Compound  Case  Theory  Remark  Removal energy at the easiest site found, with any ligands taken from the surface [eV]
partially Br-exchanged AlN(10$\bar{1}$0) (4.3 OH per nm² replaced by Br), originally with one OH on each top Al and one H on each top N  removal of one surface atom as AlBr3(g), 0.93 nm² surface cell  HSE06//r2SCAN+rVV10  not checked against measurements; an upper bound; the starting surface has a lower form  5.86
F/Si(111), coverage 10.4 F nm⁻², adsorbed on the clean 2×2 adatom/rest-atom reconstruction  removal of one surface atom as SiF3(g), 1.53 nm² surface cell  rev-vdW-DF2//r2SCAN+rVV10  not checked against measurements; a rebuilt layer, which a real surface needn't reach; an upper bound  3.09
14.9 O/nm² adsorbed on the initially bare 4H-SiC (11$\bar{2}$0) surface  removal of one surface atom as CO2(g), 1.07 nm² surface cell  rev-vdW-DF2//r2SCAN+rVV10  not checked against measurements; a lower structure may exist; a rebuilt layer, which a real surface needn't reach; an upper bound  3.88
fluorinated anatase TiO$_{2}$ (001) surface (4.7 terminal F/nm²) with 4.7 HF/nm² adsorbed  removal of one surface atom as H2O(g), 1.28 nm² surface cell  HSE06//r2SCAN+rVV10  not checked against measurements; a rebuilt layer, which a real surface needn't reach; an upper bound  1.08
initially bare Ge(100), with buckled dimers (p(2×2)), after adsorbing 7.8 I per nm²  removal of one surface atom as GeI3(g), 1.28 nm² cell  HSE06//r2SCAN+rVV10  not checked against measurements; a rebuilt layer, which a real surface needn't reach; an upper bound  1.26